First-principles data

PBE predicts that orthorhombic ordered In$_{0.25}$Al$_{0.25}$Ga$_{0.5}$ [Pmmm] (remark: doubtful: the cell and its end members may not have kept one structure) has a mixing energy relative to InAl<sub>3</sub> and InGa<sub>3</sub> in the Pmmm structure of 7.584 meV atom⁻¹.